r²SCAN run on FrH2PO2 (Pnma) finished: average Bader charge of Fr = 0.92 e, average Bader charge of H = -0.60 e, average Bader charge of P = 3.43 e, average Bader charge of O = -1.57 e
r²SCAN run on AcZn2KF8 (I-4) finished: m*_DOS (electrons) = 0.55 mₑ, effective DOS Nc (T = 300 K) = 1e+19 cm^-3, energy separation between the two lowest conduction bands = 2.74 eV, mh = 34 mₑ, hole density-of-states effective mass = 17 mₑ, effective density of states at the valence band edge at 300 K = 1.8e+21 cm^-3